Computed values

gaseous CH3CH2CH2CH
functional: ωB97M-V//ωB97X-D3(BJ)
remark: not checked against measurements; a ground state's spin is unsure
adiabatic ionization energy (rearranged cation): 6.10 eV

polar o-Hf<sub>0.5</sub>Zr<sub>0.5</sub>O<sub>2</sub> with 6.25% of the cations replaced by Al and 1.56% of the O sites left vacant as compensation, (001) film at -3% biaxial strain, one quasi-random Hf15Zr15Al2O63 cell, uniform polarization reversal with oxygen crossing the cation planes, through Pbcm
functional: HSE06 on r2SCAN+rVV10 geometries
theoretical bandgap energy (at the transition state): 4.91 eV

amorphous indium zinc oxide with an atomic In:Zn ratio of 1:1, In atom (neighbours O at 2.03, 2.09, 2.12, 2.18 and 2.32 Å; nearest metal Zn at 3.11 Å; 3.28 Å from the defect) at interstitial H (charge 0; as H on metal; nearest metals Zn at 1.7 Å, Zn at 1.8 Å, In at 2.4 Å, Zn at 3.2 Å and In at 3.3 Å)
functional: DFT-r2SCAN
remark: a learned potential made the glass; the structure isn't a minimum in HSE06; this method's Ga and In couplings were 30 to 70% too small in two measured radicals; the isotropic part lacks core polarization; this form is never the stable one in HSE06
isotropic hyperfine interaction with the indium-115 nucleus: -41.5 MHz
principal value of A(¹¹⁵In) with the smallest magnitude: -40.0 MHz
principal ¹¹⁵In hyperfine coupling constant of intermediate magnitude: -41.3 MHz
principal hyperfine parameter A<sub>ii</sub> of ¹¹⁵In (largest in magnitude): -43.3 MHz

amorphous In-Ga-Zn oxide (In:Ga:Zn = 3:1:2), O atom (bonded to 2 In and 1 Zn at 1.92 to 2.11 Å), defect-free, quenched sample 6
functional: HSE06 on r2SCAN geometries
remark: such values missed their lab check; a learned potential made the glass
NQCC C_Q for ¹⁷O: 5.56 MHz

a-InGaZnO<sub>4</sub>, O atom (bonded to 3 In and 1 Zn; 2.94 Å from the defect) at an O vacancy (charge 0; the missing O was bonded to 1 In, 1 Ga and 2 Zn; nearest metals In at 1.7 Å, Ga at 1.7 Å, Zn at 2.4 Å, Zn at 2.8 Å and In at 3.6 Å)
functional: LAK on r2SCAN geometries
remark: such values missed their lab check; a learned potential made the glass
NQCC C_Q for ¹⁷O: 1.25 MHz

Zn-site-doped ZnO (P63mc, [Al]/([Al]+[Zn]) = 6.25%, N_Al = 2.6×10²¹ cm⁻³), periodic array of neutral dopants, at the undoped r2SCAN lattice, no spin-orbit coupling
functional: TASK on r2SCAN geometries
remark: not checked against measurements
Fermi level relative to the conduction band minimum: 1.684 eV

rutile SnO2 (space group P42/mnm), Sb on Sn's site, charge +1, no free-carrier scattering, 1e20 defects/cm³
functional: HSE06 (partly with r2SCAN force constants) + T-matrix and Boltzmann transport
remark: the same calculation in r2SCAN missed its lab check on dopants that give free carriers; the defect's scattering is probably a little low
mean defect scattering rate of 1.5 THz phonons: 0.060 ns⁻¹
mean defect scattering rate of 2 THz phonons: 0.22 ns⁻¹
mean defect scattering rate of 3 THz phonons: 2.7 ns⁻¹
mean defect scattering rate of 4 THz phonons: 8.1 ns⁻¹
mean defect scattering rate of 6 THz phonons: 21 ns⁻¹
mean defect scattering rate of 8 THz phonons: 50 ns⁻¹

aqueous conversion of [Mn(HO2)3(H2O)3]⁻ (distorted octahedral, sextet, ligand bound by 2 O and 1 OH, protonated at O ×2 and coordinated O) to [Mn(HO2)2(H2O2)(OH)(H2O)]⁻ (trigonal bipyramidal, sextet, ligand bound by 2 O and 1 OH, protonated at O ×3 and coordinated O), balanced by liquid water; ligand, in any protonation state: peroxide
functional: PBE0-D3(BJ)/SMD//B3LYP-D4 with no outer waters
remark: not checked against measurements
ΔG⦵ at 25 °C: -14.3 kJ mol⁻¹

La-substituted wurtzite AlN (33.3% cation-site substitution), (0001) film at +3% biaxial strain, one quasi-random Al32La16N48 cell
functional: r2SCAN+rVV10
volume per cation: 27.59 Å³
c/a axial ratio: 1.514
internal parameter u averaged over the cell: 0.3939
average biaxial film stress σ<sub>f</sub> (compressive negative): 6.0 GPa

structural model 2 of SiO<sub>2</sub> on (001)-oriented Si, Si atom (bonded to 4 Si at 2.32 to 2.38 Å; 2.5 Å from the defect's centre; 1.4 Å into the Si from the interface) at an O vacancy with added H (charge -1; 1.1 Å into the Si from the interface) in a stack
functional: PBEsol ΔSCF on HSE06 geometries
remark: atoms' shifts narrowly missed their lab check; one small model of the interface; the passivant doesn't stay bonded at the defect; the frozen core made Si's shifts 12% too large in test molecules
binding-energy shift of the Si 2p photoemission line from its mean position in the defect-free Si interior: -0.53 eV
initial-state contribution to the Si 2p core-level shift relative to the mean line position inside the defect-free Si: -0.65 eV
ΔBE(Si 2p), final-state term, w.r.t. mean line inside defect-free Si: 0.12 eV

vacant Mo site in amorphous MoN, mean over sites
functional: PBEsol on r2SCAN geometries
remark: not checked against measurements; a learned potential made the glass; sites were chosen for an easy hop of the host's atom
energy barrier for a neighboring Mo atom to hop into the vacancy: 1.31 eV

amorphous SiO<sub>2</sub> with an areal OH density of 4.1 groups/nm², reaction O-SiH(NMe2)2* → O-SiH(NMeCH2)* + HNMe2 (hydrogen transfer between ligands; following O-H* + SiH(NMe2)3 → O-SiH(NMe2)2* + HNMe2; the grafted Si is bonded to one O of the surface), 1.45 nm² cell
functional: r2SCAN+rVV10
remark: one patch of a glass that a learned potential made; other bonds change too
ΔZPE of reaction (to separated products): -0.10 eV

Mo:ZrO<sub>2</sub>, tetragonal P42/nmc, 12.5% cation-site substitution with 6.25% cation-site vacancies as charge compensation, stress-free, one quasi-random Zr26Mo4O64 cell
functional: DFT-HSE06
remark: not checked against measurements; the tetragonal cell is distorted, and is tetragonal only on average
theoretical bandgap energy (counting any defect levels): 3.94 eV

gas-phase ion-pair formation e⁻ + Si(NEt2) → Si⁻ + NEt2⁺ (rearranged) + e⁻
functional: ωB97M-V//ωB97X-D3(BJ)
remark: not checked against measurements
reaction threshold energy from thermochemistry at 0 K: 7.69 eV

F atom transfer from adsorbed SiFI to the Si-terminated CoSi<sub>2</sub>(111) surface, leaving SiI*
functional: harmonic transition-state theory on r2SCAN+rVV10//rev-vdW-DF2
remark: the same calculation in rev-vdW-DF2 missed its lab check on barriers
decadic logarithm of the forward rate coefficient in s⁻¹ at 200 °C: 2.9
decadic logarithm of the forward rate coefficient in s⁻¹ at 300 °C: 4.7
decadic logarithm of the forward rate coefficient in s⁻¹ at 400 °C: 5.9
log10 of the reverse rate constant in s⁻¹ at 300 °C, per site at unit coverages: 4.3

the reaction Ti(C6H6)2* → Ti(cyclo[CCHCHCHCHCH])(C6H6)* + H* on Al-terminated Al3Ti(110)
functional: optB88-vdW//rev-vdW-DF2
remark: the same calculation in rev-vdW-DF2 missed its lab check; the barrier may be too low, as DFT didn't follow the whole path
forward activation barrier from the adsorbed reactant: 0.73 eV
E<sub>TS</sub> − E(gas-phase reactant): -0.16 eV